clean (110) surface of molybdenum, surface Mo atom (bonded to 10 Mo, and to Cl and Hf of the adsorbate; level with the adsorbate-free surface's top heavy atom; one of 2 alike) beside intact adsorbed HfCp2Cl2, coverage 0.89 × 10¹⁴ cm⁻²
functional: r²SCAN+rVV10
remark: at best metastable, as a reacted form is lower
shortest bond length Mo-Mo: 2.59 Å
longest bond length Mo-Mo: 3.18 Å
bond length Mo-Cl (to the adsorbate): 2.51 Å
bond length Mo-Hf (to the adsorbate): 3.22 Å